When CuSiSO2 (Pmc2_1) is calculated with PBEsol+D3(BJ), the DOS within ~0.4 eV of EF is 0.296 states/eV per atom, the spin polarisation in the vicinity of the Fermi level is -21.31 % and the maximum spin magnetic moment on a single atom is 0.223 μB.
When ZrTiTa2Ge2 (I4mm) is calculated with LAK, the DOS within ~0.4 eV of EF is 0.488 states/eV per atom.
We ran DFT-PBEsol on NbV3Ni8 (Immm) (remark: doubtful: it relaxed to a cell whose proportions differ from the given one's by over 8%) and found that its DOS within ~0.4 eV of EF is 0.763 states/eV per atom, its highest Gamma-point phonon wavenumber of the calculated cell is 288.5 cm^-1 and its ΔH_mix relative to NbNi2 (I4/mmm) and VNi2 (I4/mmm) is 11.76 meV per atom.
We ran DFT-r2SCAN on OsInO4 (P2_1/c) (remark: doubtful: the cells may be in different spin or electronic states, so their differences needn't come from the stated change) and found that its DOS within ~0.4 eV of EF is 0.294 states/eV per atom and its highest Gamma-point phonon wavenumber of the calculated cell is 735.0 cm^-1.
We ran DFT-PBEsol on NiPt2Rh (P4/mmm) and found that its DOS within ~0.4 eV of EF is 1.455 states/eV per atom, its spin polarisation in the vicinity of the Fermi level is -22.84 %, its highest Gamma-point phonon wavenumber of the calculated cell is 260.1 cm^-1, its maximum spin magnetic moment on a single atom is 0.714 μB and its ΔH_mix relative to Ni3Rh (Pm-3m) and Pt3Rh (Pm-3m) is -44.81 meV per atom.
We ran vdW-DF-cx on GaAl5N5P (P3m1) (+1% biaxial strain in the (0001) plane) and found that its DOS within ~0.4 eV of EF is 0.080 states/eV per atom.
We ran PBEsol+SOC on Co10SiGe (C2/m) and found that its DOS within ~0.4 eV of EF is 1.326 states/eV per atom, its maximum spin magnetic moment on a single atom is 1.387 μB and its maximum absolute site-resolved orbital moment m_orb is 0.061 μB.
When NiAs-type IrSn is calculated with HSE12s, the DOS within ~0.4 eV of EF is 0.315 states/eV per atom.
When La4Au2Zn3Ag3 (Fmm2) is calculated with DFT-PBEsol, the DOS within ~0.4 eV of EF is 0.721 states/eV per atom.
We ran BEEF-vdW on Sc3Sb2Te (Immm) and found that its DOS within ~0.4 eV of EF is 0.495 states/eV per atom.
We ran DFT-HSE06 on WBiO4 (Pnc2) and found that its DOS within ~0.4 eV of EF is 0.214 states/eV per atom.
When ZrTiGe (P4/nmm) is calculated with DFT-PBEsol, the DOS within ~0.4 eV of EF is 0.821 states/eV per atom and the highest Gamma-point phonon wavenumber of the calculated cell is 323.7 cm^-1.
We ran HSEsol on Ru2Ni3 (C2/m) and found that its DOS within ~0.4 eV of EF is 0.601 states/eV per atom, its spin polarisation in the vicinity of the Fermi level is -20.64 % and its maximum spin magnetic moment on a single atom is 0.942 μB.
When TiNiPd2 (P4/mmm) is calculated with DFT-HSE06, the DOS within ~0.4 eV of EF is 0.512 states/eV per atom, the highest Gamma-point phonon wavenumber of the calculated cell is 262.6 cm^-1 and the ΔH_mix relative to TiNi3 (Pm-3m) and TiPd3 (Pm-3m) is 35.95 meV per atom.
When Zn3Y6Al2In (Immm) is calculated with rev-vdW-DF2, the DOS within ~0.4 eV of EF is 0.649 states/eV per atom.
We ran DFT-HSE06 on FeCoNi4 (Pmm2) and found that its DOS within ~0.4 eV of EF is 0.390 states/eV per atom, its spin polarisation in the vicinity of the Fermi level is -45.38 % and its maximum spin magnetic moment on a single atom is 3.358 μB.